First-principles data

Formula; Symmetry; System; Theory; Remark; Result; expt.
Zn3Cd2Mg3Se8; Pm, No. 6; Al-for-Zn substitution (Al_Zn) (site 2 of 3), 1 in 6; r2SCAN; -; "calculated maximum gap around the Fermi energy 1.713 eV; calculated energy gap between occupied and unoccupied states 0.000 eV"; -
Hf3Te2; I4/mmm, No. 139; Pb-for-Hf substitution (Pb_Hf) (13-fold site), 1 in 15; rVV10; -; DOS within ~0.4 eV of EF 0.587 states/eV per atom; -
NiPt2Co; Pmm2, No. 25; -; r2SCAN+rVV10; -; "DOS within ~0.2 eV of EF 0.885 states/eV per atom; mean Fermi velocity ⟨vF⟩ 3.579 10⁵ m/s; spin polarization P close to the Fermi level -68.14 %; largest local magnetic moment (spin contribution) 2.190 μB"; -
VNi12Ga3; P4/mmm; -; PBEsol; -; bulk modulus B 216 GPa; -
FeCo4Al3; P4/mmm; -; r2SCAN; -; lowest zone-centre optic mode frequency (negative when imaginary) 127.5 cm^-1; -
AlRbSe2; C2/c, No. 15; -; PBEsol+D3; -; CBM effective mass 0.24 m₀; -
BiSn3Mg4Sr2; P-4m2, No. 115; neutral Mg-site vacancy (V_Mg) (site 2 of 3), 30-atom cell, from the pure elements; HSE06; doubtful: it includes the strain energy of another functional's geometry; energy of formation 1.80 eV; -
CdCl2-type CdBr2; -; 2D sheet, 1 layer; rev-vdW-DF2; -; calculated smallest direct gap 3.149 eV; bulk CdBr2 (R-3m): band gap 4.5 eV
PtCoWTiSi4; Cm, No. 8; -; HSE06; -; DOS within ~0.4 eV of EF 0.346 states/eV per atom; -
ordered HgS0.75Se0.25; P3m1, No. 156; Cl-for-Se substitution (Cl_Se) (site 2 of 2), 1 in 6; r2SCAN; doubtful; energy of substitution -0.43 eV; -
AlScRb2F4Cl4; I4/mmm, No. 139; -; PET-MAD-S 1.6 (machine-learned potential); -; E_form -3.05 eV per atom; -
SrPdTe; P-6m2; (11-20) surface, 9.2 Å film; sX-LDA; doubtful: this k-mesh is coarse for a metal; ionization potential 4.27 eV; -